{"compound": "Sn2Sc2Ca", "space_group": "No. 99", "system": "at 2 GPa", "method": "DFT-PBEsol", "remark": "doubtful: the gap is so narrow that the bands may be crossed or inverted", "theoretical E_g^dir [eV]": 0.208}
{"compound": "GaInSe2", "system": "2D sheet, uniaxial strain of +3.2% parallel to the shortest primitive vector", "method": "DFT-PBEsol", "remark": "doubtful", "electron affinity (EA) [eV]": 4.69}